tetragonal CrCoSbO6 [P42nm] by r²SCAN+U -> upper limit of the phonon spectrum 788 1/cm, ⟨ωph⟩ 428 1/cm, ΘD from the first moment of the phonon DOS 820 K, widest phononic band gap 34 1/cm, energy of zero-point lattice vibrations 79.5 meV per atom, constant-volume specific heat capacity at 298 K 0.478 J/g·K
monoclinic NbBr4 (niobium tetrabromide) [C2/m], T/K = 600 by r²SCAN+rVV10 -> cubic anharmonic force as a percentage of the harmonic force at classical thermal displacements 25, 4ph percentage of the scattering rate of heat-carrying modes 28, Wigner coherence term as a percentage of total κL 14
orthorhombic TiCuLa2S5 [Cmc21] by DFT-r2SCAN -> spontaneous polarisation 21.5 μC/cm², switching energy barrier ΔE (upper limit) 83.8 meV per atom, upper bound on the polar well depth 83.8 meV per atom, intrinsic coercive field Ec (upper bound) 58.5 MV/cm, total-energy difference E(nonpolar reference) − E(polar) 83.8 meV per atom
hexagonal La2Si3O9 [P63/m], T/K = 300 by DFT-r2SCAN -> median mean free path of heat carriers 15 nm, median group velocity vg of the heat carriers 2.3 km/s, median heat-carrier lifetime 6.3 ps